crystal; case; method; remark; +2/+1 CTL referenced to the 4H-SiC VBM [eV]; +1/-1 CTL referenced to the 4H-SiC VBM [eV]
a Si vacancy near the interface of SiO2 on 4H-SiC(11-20); 5.3 Å into the 4H-SiC from interface 1, at a site bonded to 4 C; HISS; "one site in one model; the defect moves or rebonds away from this site; the same calculation in HSE06 missed its lab check"; 1.45; 2.12